DFT results

* A15 V<sub>3</sub>Pd, substitutional Re impurity at the vanadium site (Re<sub>V</sub>), 1 in 24: r2SCAN+SOC electronic density of states near the Fermi level (within about 0.4 eV) 1.242 states/eV per atom